Calculated properties

We ran MACE-MPA-0 (machine-learned potential) on rhombohedral tetratantalum hafnium pentacarbide [R-3m] and found that its C44 is 244.3 GPa and its isotropic Poisson ratio (VRH) is 0.247.